compound & system & method & remark & stable charge q between the valence and conduction band edges of a-In2O3 [e] \\
\hline
C_O defect near the interface between amorphous HfO2 and the amorphous In2O3 beneath it & 2.3 Å into the amorphous In2O3 from interface 1 & HSE06 hybrid DFT & one site in one model; shallow levels aren't counted; includes a wider rearrangement of the stack; a lower state of another sort isn't counted & 6 \\